Calculated properties

crystal	symmetry	system	method	remark	result
Mo(110) with a (2×1) half-layer of O in threefold hollows	-	band of the rock of CH3 bonded to N (the 2nd highest in wavenumber of 4 such; one mode per cell) at the reacting site after the step SiMe3(NMe2) → SiMe3* + NMe2*, cell covering 1.1 square nanometres	rev-vdW-DF2	such values missed their lab check in r2SCAN+rVV10; the product may have lower forms	wave number (harmonic) 1111 1/cm
monoclinic HfO2(-111), bare before 0.8 nm⁻² of HBr was added	-	recoil ejection of HfBr from the surface, HfBr (bridging ligands included) given a 22.89 eV kick normal to and out of the surface, 6 Hf-O and 2 Br-Hf bonds to the surface, Hf lying 2.03 Å below the top atom, 1.31 nm² lateral cell, 0 K, one MD run, desorbing fragment = kicked atoms with retained ligands, minus any fragments that broke loose	r²SCAN molecular dynamics	-	backward pull on the departing fragment at 13.3 fs 6.27 eV/Å; backward pull on the departing fragment at 26.8 fs 6.30 eV/Å; backward pull on the departing fragment at 40.3 fs 5.61 eV/Å; backward pull on the departing fragment at 56.8 fs 4.90 eV/Å; backward pull on the departing fragment at 74.8 fs 6.22 eV/Å; backward pull on the departing fragment at 94.3 fs 0.64 eV/Å
TiSi2	Cmcm, no. 63	free-standing 0.8 nm thick (110) film, [001] transport at 300 K, 14-atomic-layer slab with two Si-terminated surfaces, each cleaved 0.40 Å above the underlying Si layer, from projections onto atom-centered spheres	r2SCAN meta-GGA	-	layer-resolved ballistic conductance fraction (layer 7 from the top, Si plane) 1.0 %
amorphous multicomponent oxide with In, Ga and Zn cations in a mole ratio of 2:1:3	-	O atom (bonded to 1 In and 2 Ga; 3.99 Å from the defect) at an O vacancy holding one H (charge -1; as H on metal; the missing O was bonded to 1 In and 3 Zn; nearest metals In at 1.6 Å, Zn at 2.0 Å, Zn at 2.0 Å, Zn at 2.2 Å and Zn at 3.1 Å)	HSE06 on r²SCAN geometries	such values missed their lab check; a learned potential made the glass; it may ionize in a larger cell; metals trap two of the electrons, and in HSE06 such forms are almost never as stable as charge +1	¹⁷O quadrupole coupling C_Q (eQV_zz/h) 4.98 MHz
zinc-blende GaAs	-	boron incorporated on the gallium sublattice neighboring antisite arsenic on the gallium sublattice, charge +1, spin 1/2, about Cs symmetry, nucleus: Ga with 4 As at 2.45 to 2.49 Å, 5.72 Å from the atom with the most spin	HSE06 hybrid DFT	the isotropic part lacks core polarization	Fermi contact term for ⁶⁹Ga 109 MHz; dipolar hyperfine coupling T(⁶⁹Ga) (A∥ = A_iso + 2T) 5.07 MHz
gaseous TaCl5(PH3)	-	name: pentachloro(phosphine)tantalum	binary-encounter-Bethe (BEB) theory on G0W0 levels//ωB97X-D3(BJ)	not checked against measurements	Maxwellian EII rate coefficient at kT_e = 2 eV 5.5e-16 m³/s; Maxwellian EII rate coefficient at kT_e = 3 eV 5.3e-15 m³/s; Maxwellian EII rate coefficient at kT_e = 5 eV 3.7e-14 m³/s; Maxwellian EII rate coefficient at kT_e = 10 eV 2e-13 m³/s
zincite (ZnO)	-	interstitial lithium neighboring copper incorporated on the zinc sublattice, charge 0, Cs symmetry, local vibrational mode: the 6th highest of 7, mostly of atoms other than the defect's Li, in a phonon gap	r2SCAN meta-GGA	-	proportion of the vibrational mode's kinetic energy carried by an O neighbour 1.85 Å away from the Li of the defect (greater share of 2 such neighbours) 0.30; fractional contribution to the mode's kinetic energy from the smaller contributor of 2 oxygen atoms 1.85 Å from the defect's lithium 0.23; fraction of the mode's kinetic energy on a Zn atom 2.43 Å from the defect's Li atom (larger fraction of 2 such atoms) 0.12; lower of the kinetic energy distribution (KED) fractions for the 2 zinc atoms 2.43 Å from the defect's lithium 0.09; kinetic energy distribution (KED) fraction for the Li atom in the defect 0.05; squared amplitude of the normalized mass-weighted eigenvector on a Zn atom close to the defect 0.03
amorphous multicomponent oxide with In, Ga and Zn cations in a mole ratio of 2:1:1	-	Ga atom (bonded to 4 O; 3.81 Å from the defect) at interstitial H (charge -1; as a hydroxyl; nearest metals Ga at 2.2 Å, Zn at 2.3 Å, In at 2.4 Å, In at 3.0 Å and In at 3.0 Å)	r2SCAN meta-GGA	not checked against measurements; a learned potential made the glass; it may ionize in a larger cell; metals trap two of the electrons, and in HSE06 such forms are almost never as stable as charge +1; without the cell's charged background, about 0.2 eV higher per unit of positive charge; with the core hole its sign may differ	Ga 1s binding energy shift in the initial-state approximation, relative to the Ga mean in the pristine film -0.03 eV; defect-induced initial-state shift in the Ga 1s binding energy of the same atom -0.08 eV
(10-10) face of GaN whose topmost Ga atoms each carry one NH2 and whose topmost N atoms each carry one H	-	band of the scissor of NH2 bonded to Ga (4 modes per cell) at the reacting site before the step N-H* + HfCl4 → N-HfCl3* + HCl, cell covering 1.0 square nanometres	DFT (PBEsol)	not checked against measurements; rough, from few k-points	IR band intensity per simulation cell (sum over both field directions parallel to the surface) 5.4 km/mol
gas-phase protolysis Sc(Me-amd)Cp2 + HCl → Sc(Me-amd)CpCl + CpH	-	Me-amd: N,N'-dimethylacetamidinate	transition-state theory with Eckart tunneling on ωB97M-V//ωB97X-D3(BJ)	this method missed its lab check on rates; a lower saddle may exist	log10 of the fraction of collisions leading to reaction at 100 °C (high-pressure limit) -10.5; log10 of the fraction of collisions leading to reaction at 200 °C (high-pressure limit) -9.3; log10 of the fraction of collisions leading to reaction at 300 °C (high-pressure limit) -8.5; log10 of the fraction of collisions leading to reaction at 400 °C (high-pressure limit) -7.9
the reaction CF* → C* + F* on Ru(0001) precovered with 3.9 CN per nm²	-	1.02 nm² cell	rev-vdW-DF2	not checked against measurements	reaction energy relative to isolated adsorbed species, without coadsorbate interactions 0.15 eV
a free-standing (100) film of 6 cation layers cut from polar orthorhombic (Pca21) Hf0.5Zr0.5O2	-	polar axis c, Hf and Zr in alternate planes, 1×2 cell, bare, doped with 1 Be for Hf and 1 O vacancy per 51 Å² cell, dopants in the second cation layer at the face with the lower vacuum level before doping	PBEsol on r²SCAN+rVV10 geometries	the same calculation in r2SCAN+rVV10 missed its lab check; the doped film is only metastable; the doped film is only metastable with the dopants in the middle; includes a rearrangement of a face with the dopants in the middle	Be segregation energy relative to the film centre, negative when favourable -1.744 eV per Be